Computed values

| crystal | space group | system | method | surface energy [J/m2] |
|---|---|---|---|---|
| LiBiSe2 | P3m1, No. 156 | (01-11) slab | r2SCAN+rVV10 | 0.43 |